DFT results

At the HSE06 hybrid DFT level, BaTiO3 (space group Pm) shows a theoretical largest energy gap near the Fermi level of 3.385 eV and a theoretical energy of the lowest unoccupied state relative to the highest occupied state of 3.385 eV. Experiment gives BaTiO3 (tetragonal, P4mm) a band gap of 3.3 eV.

According to r2SCAN meta-GGA, P substituting for Sb (site 2 of 7) in Al8AsSb7 (space group P3m1) (1 in 21) has a theoretical largest energy gap near the Fermi level of 0.760 eV and a theoretical energy of the lowest unoccupied state relative to the highest occupied state of 0.760 eV.

At the AM05 level, rhombohedral Na2TlSbI6 (space group R3, No. 146) shows a theoretical largest energy gap near the Fermi level of 1.871 eV and a theoretical energy of the lowest unoccupied state relative to the highest occupied state of 1.871 eV.

At the HSE06 hybrid DFT level, Ga-site Pb in cubic Fr2AgGaF6 (francium silver gallium fluoride) (space group Fm-3m, No. 225) (1 in 4) (remark: doubtful: the moment doesn't fit the electron count, so bands are partly filled on this k-mesh) shows a theoretical largest energy gap near the Fermi level of 3.643 eV, a theoretical energy of the lowest unoccupied state relative to the highest occupied state of 0.000 eV, a total spin moment m_s of the cell of 0.750 μ_B and a maximum atom-resolved spin moment of 0.098 μ_B.

At the HSE06 hybrid DFT level, Se-site P (5-fold site) in orthorhombic SrYAgSe3 (strontium yttrium silver selenide) (space group Cmcm, No. 63) (1 in 18) shows a theoretical largest energy gap near the Fermi level of 1.995 eV and a theoretical energy of the lowest unoccupied state relative to the highest occupied state of 0.000 eV.

At the DD-RSH-CAM level, a neutral Mg-on-Si antisite defect (site 1 of 2) in orthorhombic MgSiO3 (space group Imm2, No. 44) (30-atom cell) shows a theoretical largest energy gap near the Fermi level of 4.559 eV, a total spin moment m_s of the cell of 2 μ_B and a maximum atom-resolved spin moment of 0.712 μ_B. Experiment gives undoped MgSiO3 (enstatite, Pbca) a band gap of 8.8 eV (300 K, normal-incidence specular reflectance).

At the HSE06 hybrid DFT level, B-site N (4-fold site) in orthorhombic MgB4 (magnesium boride) (space group Pnma, No. 62) (1 in 32) shows a theoretical largest energy gap near the Fermi level of 0.815 eV and a theoretical energy of the lowest unoccupied state relative to the highest occupied state of 0.815 eV.

At the HSE06 hybrid DFT level, N substituting for Se in Ag3TeSe3Br (space group R3m) (1 in 12) shows a theoretical largest energy gap near the Fermi level of 1.611 eV and a theoretical energy of the lowest unoccupied state relative to the highest occupied state of 0.000 eV.

At the GGA-PBEsol level, a neutral Ag-on-Se antisite defect (next to 1 Ag, 2 Na and 3 Y) in monoclinic NaY2AgSe4 (sodium yttrium silver selenide) (space group P2/m, No. 10) (32-atom cell) (remark: doubtful: the moment doesn't fit the electron count, so bands are partly filled on this k-mesh) shows a theoretical largest energy gap near the Fermi level of 1.391 eV and a theoretical energy of the lowest unoccupied state relative to the highest occupied state of 0.000 eV.

According to RS-DDH, a neutral vacancy on the Ti sublattice in orthorhombic Zr2TiSiO8 (space group Cmm2, No. 35) (48-atom cell) has a theoretical largest energy gap near the Fermi level of 2.022 eV, a theoretical energy of the lowest unoccupied state relative to the highest occupied state of 2.022 eV, a total spin moment m_s of the cell of 4 μ_B and a maximum atom-resolved spin moment of 0.741 μ_B.

At the GGA-PBEsol level, tetragonal Fe-Ga compound FeGa3 (space group P4_2/mnm, No. 136) shows a theoretical largest energy gap near the Fermi level of 0.369 eV and a theoretical energy of the lowest unoccupied state relative to the highest occupied state of 0.369 eV.

According to SCAN+rVV10, triclinic AlPSSe3 (space group P1, No. 1) has a theoretical largest energy gap near the Fermi level of 1.974 eV and a theoretical energy of the lowest unoccupied state relative to the highest occupied state of 1.974 eV.

At the M06-SX level, a neutral vacancy on the Ga sublattice (next to 3 As and 1 P) in trigonal ordered Ga0.75Al0.25P0.25As0.75 (space group P3m1, No. 156) (32-atom cell) (remark: doubtful: a hybrid seldom loses a moment, so this one has probably kept a false state from its start) shows a theoretical largest energy gap near the Fermi level of 1.306 eV, a theoretical energy of the lowest unoccupied state relative to the highest occupied state of 0.000 eV, a total spin moment m_s of the cell of 0.000 μ_B and a maximum atom-resolved spin moment of 0.000 μ_B.

According to B1WC, trigonal TiSnS2Se2 (space group P-3m1, No. 164) has a theoretical largest energy gap near the Fermi level of 0.758 eV and a theoretical energy of the lowest unoccupied state relative to the highest occupied state of 0.758 eV.

At the WC level, N-site Ge (3-fold site) in monoclinic Si2CN4 (space group Pc, No. 7) (1 in 16) shows a theoretical largest energy gap near the Fermi level of 2.261 eV and a theoretical energy of the lowest unoccupied state relative to the highest occupied state of 0.728 eV.

At the HSE06 hybrid DFT level, a neutral vacancy on the Hg sublattice in monoclinic ordered Cd0.75Hg0.25Se (space group Pm, No. 6) (32-atom cell) (remark: doubtful: the moment doesn't fit the electron count, so bands are partly filled on this k-mesh) shows a theoretical largest energy gap near the Fermi level of 1.065 eV, a theoretical energy of the lowest unoccupied state relative to the highest occupied state of 0.000 eV, a total spin moment m_s of the cell of 1.25 μ_B and a maximum atom-resolved spin moment of 0.224 μ_B.